[DFT-PBE] Mg2CdPb (Pmm2), -2% biaxial strain in the (100) plane (remark: doubtful: the k-mesh, or the interpolation on it, may be too coarse): density of states within about 0.2 eV of the Fermi level = 0.370 states/eV per atom, mean Fermi velocity = 9.547 10⁵ m/s
[PBE+D2] TiN (titanium mononitride): density of states within about 0.2 eV of the Fermi level = 0.420 states/eV per atom, mean Fermi velocity = 7.088 10⁵ m/s
[PW91] TaP (tantalum phosphide) (P-6m2), on the lattice of MoP: density of states within about 0.2 eV of the Fermi level = 0.159 states/eV per atom
[optB88-vdW] Fe3NiP4 (Pm): density of states within about 0.2 eV of the Fermi level = 0.375 states/eV per atom
[DFT-r2SCAN] CrSb (chromium antimonide) (P63/mmc), on the lattice of CrAs: density of states within about 0.2 eV of the Fermi level = 0.442 states/eV per atom, spin polarisation near the Fermi level = 11.61 %, largest spin moment on one atom = 2.485 μB [lab value: unstrained CrSb (hexagonal, P63/mmc): ordered moment 2.7 μB (for Cr, neutron diffraction)]
[DFT-PBEsol] Pd2GeSi (P21): density of states within about 0.2 eV of the Fermi level = 0.299 states/eV per atom
[DFT-r2SCAN] HgSiBi2 (P3m1), at 4.5 GPa: density of states within about 0.2 eV of the Fermi level = 0.465 states/eV per atom, mean Fermi velocity = 5.085 10⁵ m/s
[DFT-PBE] BaSi2 (barium disilicide) (P6/mmm), +1% uniaxial strain along [1-100]: density of states within about 0.2 eV of the Fermi level = 0.589 states/eV per atom
[DFT-PBE] HfTa2Nb2C5 (R3m): density of states within about 0.2 eV of the Fermi level = 0.294 states/eV per atom
[DFT (LDA)] Li2Ca4ZnCd (R-3m), +3% biaxial strain in the (0001) plane: density of states within about 0.2 eV of the Fermi level = 0.974 states/eV per atom, energy relative to the unstrained cell = 8.986 meV/atom, mean in-plane stress, positive in tension = 1.875 GPa
[DFT-PBE] MoC (molybdenum monocarbide) (P63/mmc): density of states within about 0.2 eV of the Fermi level = 0.375 states/eV per atom, mean Fermi velocity = 4.242 10⁵ m/s
[SCAN] HfMoP2 (Imm2), -0.8% uniaxial strain along [001]: density of states within about 0.2 eV of the Fermi level = 0.161 states/eV per atom, mean Fermi velocity = 3.172 10⁵ m/s
[DFT-r2SCAN] RhCuAl4 (P4/mmm), at 2.5 GPa: density of states within about 0.2 eV of the Fermi level = 0.419 states/eV per atom
[DFT (LDA)] TaWMo2P4 (Pmm2): density of states within about 0.2 eV of the Fermi level = 0.385 states/eV per atom
[DFT (LDA)] Fe2Co3Cu3 (P4mm): density of states within about 0.2 eV of the Fermi level = 0.842 states/eV per atom, spin polarisation near the Fermi level = -51.19 %, largest spin moment on one atom = 2.551 μB
[DFT-PBE] WMoN (P2/m), +1.5% shear strain between [010] and [100]: density of states within about 0.2 eV of the Fermi level = 0.571 states/eV per atom, energy relative to the unstrained cell = 0.834 meV/atom, shear stress = 1.495 GPa
[PW91] HfTi (Pm-3m): density of states within about 0.2 eV of the Fermi level = 2.144 states/eV per atom, mean Fermi velocity = 3.048 10⁵ m/s
[DFT-r2SCAN] Ti2SiGe (Pmmm), -0.5% biaxial strain in the (001) plane: density of states within about 0.2 eV of the Fermi level = 0.529 states/eV per atom
[r²SCAN+rVV10] TiPbS2Se2 (P3m1), +1.5% biaxial strain in the (0001) plane: density of states within about 0.2 eV of the Fermi level = 0.168 states/eV per atom
[DFT (LDA)] AgCuCd (Imma): density of states within about 0.2 eV of the Fermi level = 0.344 states/eV per atom
[DFT-r2SCAN] Pb2NbTiO6 (R3m): density of states within about 0.2 eV of the Fermi level = 0.263 states/eV per atom
[rVV10] NiCu2Al (F-43m), at 1.5 GPa: density of states within about 0.2 eV of the Fermi level = 0.413 states/eV per atom, mean Fermi velocity = 7.947 10⁵ m/s
[vdW-DF] PbGe2SnTe5 (P3m1), at 2 GPa (remark: doubtful): density of states within about 0.2 eV of the Fermi level = 0.496 states/eV per atom
[r²SCAN+D3(BJ)] PbHgSSe (P-6m2): density of states within about 0.2 eV of the Fermi level = 0.160 states/eV per atom